First-principles data

r2SCAN meta-GGA predicts that Ba3 Pd4 Zn2 [C2/m] has an imaginary part of the dielectric constant due to interband transitions at 3 eV of 9.3 and an imaginary part of the dielectric constant due to interband transitions at 5 eV of 3.5. r²SCAN+rVV10 predicts that In2Sn5Bi2 [C2/m] has an imaginary part of the dielectric constant due to interband transitions at 3 eV of 11 and an imaginary part of the dielectric constant due to interband transitions at 5 eV of 2.0. r2SCAN meta-GGA gives CaAg4Sn12 [Im-3] an imaginary part of the dielectric constant due to interband transitions at 3 eV of 12 and an imaginary part of the dielectric constant due to interband transitions at 5 eV of 3.8. r2SCAN meta-GGA predicts that Mg1 Ru2 Sn1 [Fm-3m] has an imaginary part of the dielectric constant due to interband transitions at 3 eV of 9.9 and an imaginary part of the dielectric constant due to interband transitions at 5 eV of 3.7. r2SCAN meta-GGA gives Ag1 Au2 Mg3 [P-3m1] an imaginary part of the dielectric constant due to interband transitions at 0.5 eV of 50, an imaginary part of the dielectric constant due to interband transitions at 0.75 eV of 25, an imaginary part of the dielectric constant due to interband transitions at 1 eV of 23, an imaginary part of the dielectric constant due to interband transitions at 1.25 eV of 25, an imaginary part of the dielectric constant due to interband transitions at 1.5 eV of 24 and an imaginary part of the dielectric constant due to interband transitions at 2 eV of 16. r2SCAN meta-GGA predicts that Ag6Zn5In [Cmmm] has an imaginary part of the dielectric constant due to interband transitions at 3 eV of 8.8 and an imaginary part of the dielectric constant due to interband transitions at 5 eV of 2.8. r2SCAN meta-GGA gives Bi1 Mg4 Sn1 [C2/c] an imaginary part of the dielectric constant due to interband transitions at 3 eV of 17 and an imaginary part of the dielectric constant due to interband transitions at 5 eV of 4.0. r²SCAN+rVV10 gives Al1 Ba1 Sr1 Zn1 [R3m] an imaginary part of the dielectric constant due to interband transitions at 0.5 eV of 50, an imaginary part of the dielectric constant due to interband transitions at 0.75 eV of 39, an imaginary part of the dielectric constant due to interband transitions at 1 eV of 30, an imaginary part of the dielectric constant due to interband transitions at 1.25 eV of 24, an imaginary part of the dielectric constant due to interband transitions at 1.5 eV of 21 and an imaginary part of the dielectric constant due to interband transitions at 2 eV of 8.4. r2SCAN meta-GGA predicts that MgSn [Pmmn] has an imaginary part of the dielectric constant due to interband transitions at 0.5 eV of 56, an imaginary part of the dielectric constant due to interband transitions at 0.75 eV of 64, an imaginary part of the dielectric constant due to interband transitions at 1 eV of 43, an imaginary part of the dielectric constant due to interband transitions at 1.25 eV of 41, an imaginary part of the dielectric constant due to interband transitions at 1.5 eV of 36 and an imaginary part of the dielectric constant due to interband transitions at 2 eV of 44. r2SCAN meta-GGA predicts that PrRhSn [P-62m] has an imaginary part of the dielectric constant due to interband transitions at 3 eV of 18 and an imaginary part of the dielectric constant due to interband transitions at 5 eV of 9.4. r2SCAN meta-GGA predicts that HfFeCoSn [F-43m] has an imaginary part of the dielectric constant due to interband transitions at 0.5 eV of 30, an imaginary part of the dielectric constant due to interband transitions at 0.75 eV of 30, an imaginary part of the dielectric constant due to interband transitions at 1 eV of 20, an imaginary part of the dielectric constant due to interband transitions at 1.25 eV of 19, an imaginary part of the dielectric constant due to interband transitions at 1.5 eV of 16 and an imaginary part of the dielectric constant due to interband transitions at 2 eV of 15. r2SCAN meta-GGA predicts that Al8 Ca3 Pd3 [C2/m] has an imaginary part of the dielectric constant due to interband transitions at 0.5 eV of 52, an imaginary part of the dielectric constant due to interband transitions at 0.75 eV of 46, an imaginary part of the dielectric constant due to interband transitions at 1 eV of 40, an imaginary part of the dielectric constant due to interband transitions at 1.25 eV of 37, an imaginary part of the dielectric constant due to interband transitions at 1.5 eV of 32 and an imaginary part of the dielectric constant due to interband transitions at 2 eV of 22.